## Au2GaMg (Fm-3m)
TM results
remark: doubtful
average band velocity magnitude at EF: 11.45 10⁵ m/s

## corundum-type Mg4O9Ta2, ordered P-3c1 structure with 50% unlike-atom pairs
SCAN results
calculated bandgap: 4.74 eV

## GeLiLuNi (F-43m)
MACE-MPA-0 (machine-learned potential) results
bulk modulus: 105 GPa

## A15 vanadium-gallium (Pm-3n), ferromagnetic order
PBEsol results
remark: doubtful
net magnetic moment μ: 0.00 μB/atom

## AsITe (P2_1/m)
sX-LDA results
cell volume per atom: 31.0 Å³ per atom

## Co2Ta3V (Fmm2)
r²SCAN results
density of electronic states g(E) within roughly 0.2 eV on either side of the Fermi level: 0.892 states/eV per atom

## Cr3HfN2 (P4mm)
r2SCAN+SOC results
remark: doubtful
density of electronic states g(E) within roughly 0.2 eV on either side of the Fermi level: 0.392 states/eV per atom
maximum spin magnetic moment on a single atom: 2.923 μ_B
magnitude of the largest atomic orbital magnetic moment: 0.027 μ_B

## ScTaC2 (Pmmn)
SevenNet-0 (machine-learned potential) results
cell volume per atom: 12.0 Å³ per atom

## CdIrRh6 (P4/mmm)
r2SCAN+SOC results
formation enthalpy: -0.01 eV per atom

## Fe6N2Si3 (R-3m), under an applied pressure of 6 GPa
LDA results
density of electronic states g(E) within roughly 0.4 eV on either side of the Fermi level: 0.906 states/eV per atom
spin polarization around the Fermi energy: -12.07 %
maximum spin magnetic moment on a single atom: 1.476 μ_B

## GaNaNi2 (P6_3/mmc)
r²SCAN results
cell volume per atom: 18.3 Å³ per atom

## Mo3GaC2 (P63/mmc)
GAM results
density of electronic states g(E) within roughly 0.4 eV on either side of the Fermi level: 0.681 states/eV per atom

## C4H6Te2 (Fdd2)
HSE06+BSE results
binding energy of the first direct exciton: 1.280 eV
lowest optically allowed excitonic transition energy: 2.756 eV

## CeCu2Pb2 (I4/mmm)
r²SCAN results
remark: doubtful: the cells may be in different spin or electronic states, so their differences needn't come from the stated change
density of electronic states g(E) within roughly 0.2 eV on either side of the Fermi level: 0.664 states/eV per atom

## Ag3Ga2Sr (P6/mmm)
LDA results
formation enthalpy: -0.29 eV per atom

## Br3CF3Si (C2/m), in the unit cell of CCl3F3Si
vdW-DF-C09 results
hole eff. mass (directional harmonic avg.): 1.614 m₀